Simulation summary

The reaction Mo(NtBu)2(NMe2)2 → Mo(NtBu)(NMe2)2* + NtBu* (Mo(NtBu)2(NMe2)2 = bis(tert-butylimido)bis(dimethylamido)molybdenum) at a full inhibitor layer of aniline (bound by aniline → C6H6N* + ½ H2; 2.7 per nm²), less one molecule per cell, on clean (110) facet of W (slab cell with a surface area of 1.48 nm²) was studied in optB88-vdW//r2SCAN+rVV10 (remark: not checked against measurements), where its reaction energy before product desorption, relative to the separated reactants equals -1.57 eV.
Within r2SCAN+rVV10, the reaction [C2H5S]* + MoCl5 → Cl* + [C2H5S]MoCl4* at a full inhibitor layer of ethanethiol (bound by EtSH → C2H5S* + ½ H2; 5.0 per nm²) on TiN (100), bare (slab cell with a surface area of 1.78 nm²) (remark: not checked against measurements; other bonds change too) is found to have an overall reaction energy, separated reactants to separated products of -0.27 eV.
Within r2SCAN+rVV10, the reaction Mo(PhEt)2 → C16H19Mo* + H* (by C-H scission, with the H going to the surface's N; Mo(PhEt)2 = bis(ethylbenzene)molybdenum) on bare c-TaN(100) (distorted) (slab cell with a surface area of 1.54 nm²) (remark: not checked against measurements; a structure isn't fully relaxed; the ideal slab's distortion is peculiar to this cell) is found to have a reaction energy before product desorption, relative to the separated reactants of -1.62 eV.
The reaction Ru(tmm)(CO)3 → C7H5O3Ru* + H* (by C-H scission, and then H2O leaves to the gas; Ru(tmm)(CO)3 = tricarbonyl(trimethylenemethane)ruthenium) at a full inhibitor layer of (dimethylamino)trimethylsilane (bound by SiMe3(NMe2) + H* → SiC3H9* + C2H7N; 2.8 per nm²) on w-CoO(0001) with a bridging OH density of 5.7 × 10¹⁴ cm⁻² (Co native oxide model) (slab cell with a surface area of 1.40 nm²) was studied in optB88-vdW//r2SCAN+rVV10 (remark: not checked against measurements; this method nearly closes the oxide's gap), where its reaction energy before product desorption, relative to the separated reactants equals 2.24 eV and its overall reaction energy, separated reactants to separated products equals 3.43 eV.